* HfSnS₃Se [No. 8]: rVV10 (remark: doubtful: it relaxed to a cell whose proportions differ from the given one's by over 8%; without LO-TO splitting) top zone-centre optical mode 316 cm^-1
* Mg₄ZrAg [No. 123]: MACE-MPA-0 (machine-learned potential) (remark: without LO-TO splitting) top zone-centre optical mode 221 cm^-1
* Mg₇ZnSi₄ [No. 215]: r2SCAN meta-GGA (remark: without LO-TO splitting) top zone-centre optical mode 339 cm^-1
* TiGeO₄ [No. 65]: DFT (PBEsol) (remark: without LO-TO splitting) top zone-centre optical mode 800 cm^-1
* Zn3CdSn8 [Pm-3m]: MACE-MPA-0 (machine-learned potential) (remark: without LO-TO splitting) top zone-centre optical mode 126 cm^-1
* Ca₂CdS₃ [No. 71]: r2SCAN meta-GGA (remark: without LO-TO splitting) top zone-centre optical mode 423 cm^-1
* Hf2Ge [I4/mcm]: PET-OMAD-S (machine-learned potential) (remark: without LO-TO splitting) top zone-centre optical mode 226 cm^-1
* Ca₂SSe [No. 166], biaxially strained by +1.5% in the (0001) plane: r2SCAN meta-GGA (remark: without LO-TO splitting) top zone-centre optical mode 261 cm^-1
* MoAs2 [C2/m]: r2SCAN meta-GGA (remark: without LO-TO splitting) top zone-centre optical mode 302 cm^-1
* CaLaRhCo [No. 38]: DFT (PBEsol) (remark: without LO-TO splitting) top zone-centre optical mode 287 cm^-1
* SiGe₇ [No. 115], -1% [110] uniaxial strain: DFT-LDA (remark: without LO-TO splitting) top zone-centre optical mode 396 cm^-1
* NbCo₂Zn [No. 225], biaxially strained by -1.2% in the (001) plane: HSE06 hybrid DFT (remark: doubtful; without LO-TO splitting) top zone-centre optical mode 239 cm^-1
* Sn₂STe [No. 31], with the lattice vectors of Ge₂STe: r2SCAN+rVV10 (remark: without LO-TO splitting) top zone-centre optical mode 263 cm^-1
* Ga₅PAsSb₃ [No. 160], biaxially strained by +1.6% in the (10-10) plane: DFT (PBEsol) (remark: without LO-TO splitting) top zone-centre optical mode 328 cm^-1
* YSc₂InN₄ [No. 47]: PET-OMAD-S (machine-learned potential) (remark: without LO-TO splitting) top zone-centre optical mode 611 cm^-1
* BCl₃ [No. 176]: PBEsol+D3 (remark: without LO-TO splitting) top zone-centre optical mode 933 cm^-1